Computed values

We ran r2SCAN+rVV10 on originally bare GaN(101̄0) in which 4.1 N per nm² were replaced by 3 F apiece (periodic surface cell, 0.99 nm² in area) and found that its vacuum-referenced VBM of the slab's upper half is -8.11 eV and its LUMO energy of the top half of the slab with respect to the vacuum level is -5.17 eV.
When diamond(111), with one H on each top C atom, after adsorbing 6.8 HF per nm² (periodic surface cell, 0.88 nm² in area) is calculated with r2SCAN+rVV10 (remark: a rebuilt layer, which a real surface needn't reach; this method missed its lab check on level shifts), the vacuum-referenced VBM of the slab's upper half is -4.79 eV and the LUMO energy of the top half of the slab with respect to the vacuum level is -1.04 eV.
We ran HSE06//r2SCAN+rVV10 on Ge(111) with one H on every top Ge atom after H→Cl exchange of 4.8 per nm² (periodic surface cell, 1.25 nm² in area) (remark: r2SCAN+rVV10 missed its lab check on level shifts) and found that its vacuum-referenced VBM of the slab's upper half is -6.09 eV and its LUMO energy of the top half of the slab with respect to the vacuum level is -4.96 eV.
We ran r2SCAN+rVV10 on hexagonal La₂O₃ (0001), bare before modification, with 5.8 O/nm² substituted by 2 Cl each (periodic surface cell, 1.20 nm² in area) (remark: a rebuilt layer, which a real surface needn't reach) and found that its vacuum-referenced VBM of the slab's upper half is -7.10 eV and its LUMO energy of the top half of the slab with respect to the vacuum level is -2.62 eV.
When a rearranged, otherwise clean β-Ga₂O₃(010) slab with HCl adsorbed at an areal density of 10.2 nm⁻² (periodic surface cell, 1.37 nm² in area) is calculated with r2SCAN+rVV10 (remark: a rebuilt layer, which a real surface needn't reach), the vacuum-referenced VBM of the slab's upper half is -8.44 eV and the LUMO energy of the top half of the slab with respect to the vacuum level is -4.33 eV.
We ran r2SCAN+rVV10 on AlN(101̄0) terminated by one NH₂ per top Al and one H per top N, after NH₂→Br substitution of 6.5 per nm² (periodic surface cell, 0.93 nm² in area) and found that its vacuum-referenced VBM of the slab's upper half is -6.22 eV and its LUMO energy of the top half of the slab with respect to the vacuum level is -2.89 eV.
We ran HSE06//r2SCAN+rVV10 on SrTiO₃(001) (tetragonal, SrO-terminated), starting from the bare surface, with 0.8 O per square nanometre exchanged for 2 F apiece (periodic surface cell, 1.21 nm² in area) and found that its vacuum-referenced VBM of the slab's upper half is -5.39 eV and its LUMO energy of the top half of the slab with respect to the vacuum level is -1.75 eV.
We ran HSE06//r2SCAN+rVV10 on initially bare bixbyite Y2O3(111), after adsorbing 4.6 HBr per nm² (1.94 nm² cell) (remark: a rebuilt layer, which a real surface needn't reach) and found that its vacuum-referenced VBM of the slab's upper half is -7.58 eV and its LUMO energy of the top half of the slab with respect to the vacuum level is -2.24 eV.
We ran HSE06//r2SCAN+rVV10 on H-passivated 4H-SiC(0001), one H per surface Si, after H→Cl exchange of 3.1 atoms per nm² (periodic surface cell, 0.98 nm² in area) (remark: on the hexagonally stacked one of this polytype's two terraces; r2SCAN+rVV10 missed its lab check on level shifts) and found that its vacuum-referenced VBM of the slab's upper half is -7.22 eV and its LUMO energy of the top half of the slab with respect to the vacuum level is -3.55 eV.
We ran r2SCAN+rVV10 on initially bare Si(111), with adatoms and rest atoms (2×2), after adsorbing 3.9 Cl per nm² (1.53 nm² cell) (remark: this method missed its lab check on level shifts) and found that its vacuum-referenced VBM of the slab's upper half is -5.65 eV and its LUMO energy of the top half of the slab with respect to the vacuum level is -4.71 eV.
We ran HSE06//r2SCAN+rVV10 on hydroxyl-terminated monoclinic-phase ZrO₂(001) carrying 7.5 bridging OH groups per nm², after 5.6 OH groups per nm² were each replaced by one Br (periodic surface cell, 1.07 nm² in area) and found that its vacuum-referenced VBM of the slab's upper half is -7.71 eV and its LUMO energy of the top half of the slab with respect to the vacuum level is -3.93 eV.
When a-Si₂N₂O bearing 1.7 NH₂, 3.4 OH and 3.4 NH nm⁻², after adsorption of 0.8 HF nm⁻² (periodic surface cell, 1.18 nm² in area) is calculated with r2SCAN+rVV10 (remark: a rebuilt layer, which a real surface needn't reach; one patch of a glass that a learned potential made; the starting surface has a lower form), the vacuum-referenced VBM of the slab's upper half is -6.06 eV and the LUMO energy of the top half of the slab with respect to the vacuum level is -1.12 eV.
We ran r2SCAN+rVV10 on a reconstruction of the clean β-phase Si₃N₄ (0001) face, with 2.7 N removed per nm² and 3 Br put in place of each (periodic surface cell, 1.50 nm² in area) (remark: a rebuilt layer, which a real surface needn't reach) and found that its vacuum-referenced VBM of the slab's upper half is -6.44 eV and its LUMO energy of the top half of the slab with respect to the vacuum level is -2.56 eV.
We ran HSE06//r2SCAN+rVV10 on HF-dosed fluorinated α-Al₂O₃(0001), 15.3 bridging F/nm² before dosing and 4.4 HF/nm² adsorbed (periodic surface cell, 1.37 nm² in area) (remark: a rebuilt layer, which a real surface needn't reach) and found that its vacuum-referenced VBM of the slab's upper half is -9.92 eV and its LUMO energy of the top half of the slab with respect to the vacuum level is -1.77 eV.
We ran r2SCAN+rVV10 on initially bare GaAs(110), after adsorbing 3.0 F per nm² (1.35 nm² cell) (remark: a rebuilt layer, which a real surface needn't reach; this method missed its lab check on level shifts) and found that its vacuum-referenced VBM of the slab's upper half is -6.11 eV and its LUMO energy of the top half of the slab with respect to the vacuum level is -4.74 eV.
When a restructured α-cristobalite-phase SiO₂(101) with NH₂ present, after adsorbing 1.2 HF per square nanometre (periodic surface cell, 1.63 nm² in area) is calculated with HSE06//r2SCAN+rVV10 (remark: the surface is metastable, as it has a lower form), the vacuum-referenced VBM of the slab's upper half is -6.68 eV and the LUMO energy of the top half of the slab with respect to the vacuum level is -0.68 eV.
We ran r2SCAN+rVV10 on initially bare α-MoO3(010), after replacing 0.8 O per nm² by S (periodic surface cell, 1.29 nm² in area) (remark: the slab may be too thin) and found that its vacuum-referenced VBM of the slab's upper half is -8.29 eV and its LUMO energy of the top half of the slab with respect to the vacuum level is -6.36 eV.
When fluorinated MgO(111), with 13.1 bridging F per nm², after adsorbing 2.2 HF per nm² (0.92 nm² cell) is calculated with r2SCAN+rVV10, the vacuum-referenced VBM of the slab's upper half is -8.70 eV and the LUMO energy of the top half of the slab with respect to the vacuum level is -2.46 eV.